Formula & Symmetry & System & Theory & Result \\
\hline
GeMnRu$_{2}$ & Fm$\bar{3}$m & double counting: fixed, bands: r2scan, kelvin: 600 & r²SCAN+DMFT at 600 K with a fixed double counting, paramagnetic, with an assumed rate for phonons & ρ(T = 600 K) calculated within DMFT 148 μΩ cm; DFT+DMFT thermopower S(600 K) -14 uV/K \\
Sc4Tc2AlSi & P4/mmm & - & r²SCAN & magnetization M 0.00 μB/atom \\
Bi2PTe3Br3 & P31m & - & HSE06 with spin-orbit coupling & coefficient of the k-linear term in the conduction-band-edge spin splitting calculated with HSE06 1.90 eV Å; HSE06 overall share of conduction-band-edge spins along a single axis 50 %; E$_{g}$^dir − E$_{g}$ (HSE06+SOC) 0.01 eV; overall proportion of VBM spin polarization along one axis from HSE06 50 %; valley splitting at the valence band maximum (HSE06) 0.000 meV; proportion of Rashba-type spin texture at the CB edge calculated with HSE06 100 % \\
O$_{4}$RuV & P$\bar{4}$2$_{1}$m & - & r²SCANh & computed band-gap energy 0.75 eV \\
AuSi2P3 & Cc & - & HSEsol & enthalpy of formation -0.18 eV/atom \\
Zn10Si9As12P4Te4 & I-4 & - & r²SCANh & computed minimum direct band gap 1.94 eV; computed electronic band gap E$_{g}$ with SOC included 1.79 eV; mass density 4.71 g/cm^3; energy relative to competing phases 38 meV per atom \\
PdPt$_{2}$ & P6$_{3}$/mmc & - & r²SCAN, intrinsic part, bands filled at 300 K & spin Hall conductivity (r2SCAN) 2024 ħ/e S/cm; r²SCAN intrinsic SHC for a spin current polarized along its flow direction 74 ħ/e S/cm \\
BeGeN$_{2}$ & P$\bar{4}$m2 & temperature: 300, mass of: Be, mass: 72.6 & Boltzmann equation in r²SCAN+rVV10, with Be's mass set to 72.6 & κ$_{l}$,avg (300 K, BTE, r2SCAN, mass of one element modified) 74.52 W/(m·K); r2SCAN Boltzmann-transport lattice thermal conductivity κ$_{l}$ along the best-conducting direction at 300 K after mass substitution on one element 81.97 W/(m·K); κ$_{lat}$ along the lowest-conductivity axis (T = 300 K, BTE, r²SCAN, mass of one atomic species changed) 59.61 W/(m·K); lattice thermal conductivity anisotropy κ$_{max}$/κ$_{min}$ at 300 K with one element's mass changed (BTE, r2SCAN) 1.38; isotopically pure average lattice thermal conductivity at 300 K (r2SCAN, BTE, one element's mass changed) 81.45 W/(m·K); mean relative phonon linewidth at 300 K (BTE, r2SCAN, one element's mass changed) 0.60 % \\
Au3VTe4 & P-43m & - & r²SCAN+rVV10 & enthalpy of formation -0.14 eV/atom \\
B$_{2}$ReV & Amm2 & - & r²SCAN & V/N 9.4 A^3/atom \\
C$_{4}$Nb$_{3}$ & Pm$\bar{3}$m & - & r²SCAN & magnetization M 0.00 μB/atom \\
HReV$_{2}$ & I$\bar{4}$m2 & - & r²SCAN & computed band-gap energy 0.00 eV \\